First-principles data

Within RPBE on rescaled r2SCAN geometries, Br migration by the interstitial mechanism in Ti2N (P42/mnm) (remark: not checked against measurements; the small cell strains the saddle, raising its energy) is found to have a migration barrier for diffusion along [001] (without zero-point energy) of 0.09 eV and a migration barrier for diffusion along [001] (with zero-point energy from r2SCAN) of 0.08 eV.
Within r2SCAN+rVV10 on rescaled r2SCAN geometries, Ar_i diffusion in TiSi2 (Cmcm) (via a kick-out step in which Ar replaces a lattice Si atom) (remark: not checked against measurements; the lowest interstitial has a host atom off its site, which may take a high barrier to reach; the small cell strains the interstitial, raising its energy; the small cell strains the saddle, raising its energy; one hop wasn't confirmed by a DFT saddle, so a barrier may be higher; a lower path may have been missed; reaching this path from the most stable site may cost more) is found to have a migration barrier for diffusion along [001] (without zero-point energy) of 0.93 eV and a migration barrier for diffusion along [001] (with zero-point energy from r2SCAN) of 0.91 eV.